First-principles data

ωB97X-D3(BJ) predicts that gaseous [Al(NMe2)3]2 (name: tris(dimethylamido)aluminium dimer) has an interatomic distance d(Al-Al) of 2.775 angstrom and a minimum Al-N distance of 1.800 angstrom.